Calculated properties

- (101) surface of α-cristobalite SiO2 with 4.9 Q³ silanols per nm², reaction O-AlMe2* + H2O2 → O-AlMe(OOH)* + CH4 (co-reactant's ligand exchange; following O-H* + AlMe3 → O-AlMe2* + CH4; the grafted Al is bonded to one O and one OH of the surface), periodic cell with a 1.63 nm² cross section: transition-state theory on HSE06-D3(BJ)//r²SCAN+rVV10 (remark: r2SCAN+rVV10 missed its lab check on barriers) decadic logarithm of the rate of passage over the barrier (s⁻¹ per empty site) starting from gas at 1 Torr and 100 °C 1.9, decadic logarithm of the rate of passage over the barrier (s⁻¹ per empty site) starting from gas at 1 Torr and 200 °C 1.8, decadic logarithm of the rate of passage over the barrier (s⁻¹ per empty site) starting from gas at 1 Torr and 300 °C 1.8, decadic logarithm of the rate of passage over the barrier (s⁻¹ per empty site) starting from gas at 1 Torr and 400 °C 1.8, log10(k/s⁻¹) from the adsorbed state at 100 °C 2.7, log10(k/s⁻¹) from the adsorbed state at 200 °C 4.8